Formula & Case & Functional & Remark & Result \\
\hline
second intermediate in the aqueous cleavage of the Ge-Si bond of Ge(SiH3)(OH)2-SiH3 (a cluster model of SiGe) by F⁻ & 2 further explicit waters, etchant at 1 mol/L, associative path; at this point: with the bond broken and a new group on the center & B3LYP-D4/C-PCM & - & r(Ge–Si_leaving) 4.091 angstrom; Ge–F distance to the incoming group 1.805 angstrom; angle between the newly bound group and the leaving group at the reaction center 104 degrees \\
interface between bcc W(110) and fcc Cu(111) containing 15.1 oxygen atoms per square nanometer & stack given from the bottom upwards, 14:18 matched surface cells, coherency strain up to 1.3%, azimuthal misorientation 6° between successive crystals' close-packed rows & RPBE & the same calculation in r2SCAN missed its lab check; an idealized interface; a small or negative work is unsure & W_sep at the weakest cut 0.13 J/m² \\
germanium–indium neutral-atom pair in isolation & lowest electronic state found, relative to the separated-atom limit & scalar-relativistic PBE0 & not checked against measurements & pair interaction energy at an interatomic distance of 0.3 Å 9578.8 eV; pair interaction energy at an interatomic distance of 0.35 Å 6429.1 eV; pair interaction energy at an interatomic distance of 0.4 Å 4530.4 eV; pair interaction energy at an interatomic distance of 0.5 Å 2293.8 eV; pair interaction energy at an interatomic distance of 0.6 Å 1250.7 eV; pair interaction energy at an interatomic distance of 0.7 Å 742.0 eV \\
bond scission of adsorbed SiCl4 that gives SiCl3* and Cl* on tungsten (110) & - & RPBE//rev-vdW-DF2 & the saddle is mainly another motion than the bond's breaking & E_TS − E(gas-phase reactant) 0.75 eV \\
aqueous cleavage of the Si-F bond of Si(OSiH3)3-F (a cluster model of fluorinated SiO2) by acid hydrolysis with H3O⁺ & 3 added explicit waters, c(etchant) = 1 mol/L, along the associative path & DLPNO-CCSD(T)/CBS//B3LYP-D4 plus ωB97M-V/SMD solvation & this method missed its lab check; probably too high, as the hydronium must stay beside the bond & free energy of activation ΔG_act (25 °C, max. rise from reactants or any prior minimum) 123.7 kJ mol⁻¹; log10 of the per-bond transition state theory rate in s⁻¹ at 25 °C in 1 M etchant -8.9 \\
a-Al2O3 slab with 7.2 surface OH per nm² & H2 adsorbed on a full inhibitor layer of pyrrole (bound by pyrrole + OH* → C4H4N* + H2O; 2.7 per nm²), 1.11 nm² supercell & r2SCAN+rVV10 & one patch of a glass that a learned potential made; the slab has a lower form & shortest distance from the molecule's H to the surface's Al 2.55 angstrom; net Bader charge on the adsorbed molecule -0.01 e \\
interstitial Fe inside the layer in free-standing monolayer 1T-SnS2 & - & HSE06 hybrid DFT & the same atoms are lower as another defect; such sites, shapes and spins missed their lab check & net spin magnetic moment (q = +1) 3 Bohr magnetons; shortest Fe–S bond length, charge state +1 2.19 angstrom; Q_B(Fe) at q = +1 0.77 e; shortest Fe–S bond length, charge state 0 2.21 angstrom; Q_B(Fe) at q = 0 0.70 e \\
HF on P-dimer-terminated InP(100)-(2×2) with an H coverage of one per dimer & coverage 0.72 × 10¹⁴ cm⁻², molecular state & r2SCAN+rVV10 & - & slab deformation energy 0.02 eV; E_def(adsorbate) 0.01 eV; interaction energy between the distorted adsorbate and distorted surface -0.41 eV; adsorption energy contribution from nonlocal vdW correlation -0.08 eV; ZPE change on adsorption 0.04 eV; highest harmonic wavenumber of the adsorbate 3608 cm⁻¹ \\
O-atom transfer RuOF4(g) + CO(g) → RuF4(g) + CO2(g) & - & r2SCAN-D4//ωB97X-D3(BJ) & the same calculation in ωB97M-V missed its lab check on transition metals' reaction enthalpies & molar reaction enthalpy Δ_rH at T = 298 K -208.8 kJ mol⁻¹ \\
polar orthorhombic ZrO2 & Ge at the Zr position & HSE06 hybrid DFT & - & lowest value of q among the stable charge states -2 e \\
β-Ga2O3 (C2/m) with Sn on 8.33% of the Ga sites (3.2×10²¹ cm⁻³) & periodic array of neutral dopants, site beside 6 O, at the undoped r2SCAN lattice, site symmetry m, no spin-orbit coupling & TASK on r2SCAN geometries & the same calculation in HSE06 missed its lab check & optical effective mass along a of the undoped host in the rigid-band approximation at the same electron concentration 0.648 m_e; rigid-band optical effective mass of the undoped host along the b axis at the same electron density 0.576 m_e; electron optical effective mass perpendicular to both a and b from the rigid bands of the pristine host at equal carrier density 0.571 m_e \\
a-Ta2O5 slab with 4.7 surface OH per nm² & HfCl4 adsorbed on a full inhibitor layer of butanethiol (bound by BuSH + OH* → C4H9S* + H2O; 3.1 per nm²), less one molecule per cell,, surface cell area 1.27 nm², p = 10 Pa & transition-state theory on r2SCAN+rVV10 & not checked against measurements; one patch of a glass that a learned potential made; the slab has a lower form; with estimated vibrations & base-10 logarithm of the equilibrium fractional coverage of the intact adsorbate at 250 °C, without reactions 0.0 \\
single Ir-for-Sc substitution 2.6 Å under the mixed Al–Sc termination of Al3Sc(111) & - & rev-vdW-DF2 & this method missed its lab check on pure metals & substitutional formation energy E_form (Ir supplied by solid iridium, Sc removed to solid scandium) 0.77 eV; segregation energy relative to the equivalent site 4.9 Å below the surface (negative if this site is favored) -0.62 eV \\
bare Ir(111) & surface Ir atom (bonded to 9 Ir, and to N of the adsorbate; 0.1 Å above the adsorbate-free surface's top heavy atom) beside intact adsorbed NH3, coverage 0.98 per nm² & r2SCAN ΔSCF on r2SCAN+rVV10 geometries & - & Ir 4f7/2 BE (vs. E_F, one-point calibration to experiment) 60.74 eV; Ir 4f7/2 binding energy shift relative to the substrate peak -0.07 eV; initial-state term of ΔE_B(Ir 4f7/2) relative to the substrate line -0.17 eV; Ir 4f7/2 final-state shift vs. the substrate line 0.10 eV \\
AlN & complex of B at the Al position and Be at the Al position, charge -1, C1 symmetry, atom: the defect's B, with 4 N as neighbours & r2SCAN meta-GGA & - & Einstein frequency along the stiffest axis (all other atoms fixed) 662 cm⁻¹; second-highest vibrational wavenumber from the single-atom partial Hessian (all other atoms frozen) 610 cm⁻¹; ν̃_E (softest axis, all other atoms fixed) 558 cm⁻¹ \\
amorphous HfO2 with 6.7 OH per nm² & bis(cyclopentadienyl)dimethylhafnium adsorbed on a full inhibitor layer of acetylacetone (enol) (bound by Hacac + OH* → C5H7O2* + H2O; 3.3 per nm²), less one molecule per cell,, 1.19 nm² cell, gas at 10 Pa & transition-state theory on r2SCAN+rVV10 & not checked against measurements; one patch of a glass that a learned potential made; with estimated vibrations & base-10 logarithm of the equilibrium fractional coverage of the intact adsorbate at 250 °C, without reactions -8.8 \\